According to r2SCAN+SOC, a (001)-oriented surface of AsPtSb [No. 14] (12.5 Å film) has a DOS near EF (about ±0.2 eV) of 0.228 states/eV per atom.
At the HSE06 level, P substituting for C in Nb4C2SiGe [P-6m2] (1 in 8) shows a DOS near EF (about ±0.4 eV) of 0.297 states/eV per atom.
According to HISS, La3Mn2N5 [No. 71] (remark: not the ground state) has a net magnetic moment μ of 0.80 Bohr magnetons per atom.
According to PBEsol+DMFT, a (100)-oriented surface of AlFe6Ga2 [No. 12] (3.9 Å film) (remark: doubtful: the cells may differ in a second way, such as a distortion that only some of them made, so their differences needn't come from the stated change) has a largest paramagnetic-state d-shell local moment at long times of 2.774 μ_B and a max. d-shell μ_inst of 2.908 μ_B.